Computed values

Calculations on a freestanding [2$\bar{1}$$\bar{1}$0]-oriented nanowire, 0.48 nm in diameter, of MoP in P$\bar{6}$m2 (periodic Mo$_{2}$P$_{2}$ cell of 4 atoms, competing spin-polarized solution, site moments reaching 0.21 μ_B and adding up to 0.2 μ_B per cell) with r²SCAN yield a total energy relative to the non-spin-polarised solution (per cell of 4 atoms) of -0.003 eV.